Computed values

Al3GaN4 (space group P-43m, #215), silicon at the nitrogen position, sublattice concentration 1/16
functional: rSCAN
total spin moment per cell: 1 Bohr magnetons
highest spin magnetic moment among all atomic sites: 0.207 Bohr magnetons

InSc2N3 (space group P3m1), O substituting for N (next to 4 Sc), 16.7% O
functional: TPSS
remark: doubtful: the moment doesn't fit the electron count, so bands are partly filled on this k-mesh
total spin moment per cell: 0.750 Bohr magnetons
highest spin magnetic moment among all atomic sites: 0.268 Bohr magnetons

Al2SeS (space group P-6m2, #187), neutral aluminum vacancy (next to 1 Al and 3 S), 32 atoms per supercell
functional: r²SCAN+D3(BJ)
remark: doubtful: the moment doesn't fit the electron count, so bands are partly filled on this k-mesh
total spin moment per cell: 0.769 Bohr magnetons
highest spin magnetic moment among all atomic sites: 0.045 Bohr magnetons

Ga3InTe4 (space group P3m1, #156), chlorine at the tellurium position (site 4 of 4), 25% Cl-doped, under +2% (0001) epitaxial strain
functional: HSE03
remark: doubtful
total spin moment per cell: 0.250 Bohr magnetons
highest spin magnetic moment among all atomic sites: 0.059 Bohr magnetons

HgKAs (space group P63/mmc, #194), neutral arsenic vacancy, 24 atoms per supercell
functional: mBJ
remark: doubtful: the moment doesn't fit the electron count, so bands are partly filled on this k-mesh
total spin moment per cell: 0.778 Bohr magnetons
highest spin magnetic moment among all atomic sites: 0.040 Bohr magnetons

AlIn2N3 (space group P3m1, #156), carbon at the nitrogen position (site 1 of 6), x_C = 16.7%
functional: DFT (PBEsol)
remark: doubtful
total spin moment per cell: 0.279 Bohr magnetons
highest spin magnetic moment among all atomic sites: 0.122 Bohr magnetons

TiZrS3Se (space group P3m1, #156), phosphorus at the selenium position, sublattice concentration 1/4
functional: rev-vdW-DF2
remark: doubtful
total spin moment per cell: 0.268 Bohr magnetons
highest spin magnetic moment among all atomic sites: 0.028 Bohr magnetons

Sn3SSe5, P substituting for Se (site 4 of 5) in a sheet, 1 in 15
functional: DFT (r2SCAN)
remark: doubtful: the moment doesn't fit the electron count, so bands are partly filled on this k-mesh
total spin moment per cell: 0.778 Bohr magnetons
highest spin magnetic moment among all atomic sites: 0.173 Bohr magnetons

Cr3LiO8 (space group Pnnm, #58), neutral oxygen vacancy (site 1 of 3), 48 atoms per supercell
functional: PBEsol+U
remark: not the ground state
total spin moment per cell: 14 Bohr magnetons
highest spin magnetic moment among all atomic sites: 2.748 Bohr magnetons

LiF (space group I4/mmm, #139), neutral lithium vacancy, (001)-oriented, in-plane biaxial strain of +0.5%, supercell size 32 atoms
functional: DFT-LDA
total spin moment per cell: 0.963 Bohr magnetons
highest spin magnetic moment among all atomic sites: 0.082 Bohr magnetons

wurtzite AlN (space group P63mc, #186), neutral nitrogen vacancy, 36 atoms per supercell
functional: DFT (PBE)
total spin moment per cell: 1 Bohr magnetons
highest spin magnetic moment among all atomic sites: 0.022 Bohr magnetons

NaRbHI (space group P4mm, #99), tellurium at the iodine position, x_Te = 12.5%
functional: DFT (PBE)
total spin moment per cell: 1 Bohr magnetons
highest spin magnetic moment among all atomic sites: 0.278 Bohr magnetons

Ta2O5 (space group Cmmm, #65), nitrogen at the oxygen position (site 3 of 3), doped at 1 in 20, biaxially strained by +1.5% in the (001) plane
functional: DFT (r2SCAN)
total spin moment per cell: 1 Bohr magnetons
highest spin magnetic moment among all atomic sites: 0.628 Bohr magnetons

TiZrBa2O6 (space group Fm-3m, #225), neutral oxygen vacancy, 40 atoms per supercell
functional: DFT (PBEsol)
remark: doubtful: the moment doesn't fit the electron count, so bands are partly filled on this k-mesh
total spin moment per cell: 1.265 Bohr magnetons
highest spin magnetic moment among all atomic sites: 0.143 Bohr magnetons

AlVLi2O4 (space group P2/m, #10), tin at the aluminum position, sublattice concentration 1/4
functional: DFT (PBE)
total spin moment per cell: 9 Bohr magnetons
highest spin magnetic moment among all atomic sites: 1.998 Bohr magnetons

Al3Ga3As4Bi2 (space group Cm, #8), neutral gallium-on-arsenic antisite defect (site 2 of 2), 48 atoms per supercell
functional: DFT (r2SCAN)
remark: doubtful
total spin moment per cell: 0.250 Bohr magnetons
highest spin magnetic moment among all atomic sites: 0.025 Bohr magnetons

AlGaIn2O6 (space group R3, #146), zinc at the gallium position, sublattice concentration 1/4
functional: DFT (PBE)
remark: doubtful
total spin moment per cell: 1 Bohr magnetons

Al4GaP5 (space group Cm, #8), neutral phosphorus vacancy (site 2 of 5), 30 atoms per supercell
functional: DFT (PBE)
remark: doubtful: the moment doesn't fit the electron count, so bands are partly filled on this k-mesh
total spin moment per cell: 0.502 Bohr magnetons
highest spin magnetic moment among all atomic sites: 0.059 Bohr magnetons

In2Sc3N5 (space group R-3m, #166), neutral scandium vacancy (site 2 of 2), 30 atoms per supercell
functional: DFT (PBEsol)
total spin moment per cell: 0.958 Bohr magnetons
highest spin magnetic moment among all atomic sites: 0.185 Bohr magnetons

WMoS4 (space group P-6m2), neutral Mo interstitial, 24-atom cell
functional: PBE+D3(BJ)
remark: doubtful: the moment doesn't fit the electron count, so bands are partly filled on this k-mesh
total spin moment per cell: 0.520 Bohr magnetons
highest spin magnetic moment among all atomic sites: 0.188 Bohr magnetons

β-Ge3N4 (space group P63/m), Al substituting for Ge, 1 in 12
functional: DFT (PBEsol)
remark: doubtful
total spin moment per cell: 0.157 Bohr magnetons
highest spin magnetic moment among all atomic sites: 0.141 Bohr magnetons

Zn3SeTe2 (space group Cmc21, #36), neutral zinc vacancy (site 1 of 3), 24 atoms per supercell
functional: PBE+D3(BJ)
remark: doubtful
total spin moment per cell: 0.366 Bohr magnetons
highest spin magnetic moment among all atomic sites: 0.146 Bohr magnetons

fcc Ni, substitutional cobalt atom, sublattice concentration 1/27
functional: DFT (PBEsol)
remark: doubtful
total spin moment per cell: 18.39 Bohr magnetons

Mn3Ba2As2O2 (space group I-4m2, #119), germanium at the arsenic position, sublattice concentration 1/8
functional: hybrid DFT (HSE06)
total spin moment per cell: 19 Bohr magnetons
highest spin magnetic moment among all atomic sites: 3.980 Bohr magnetons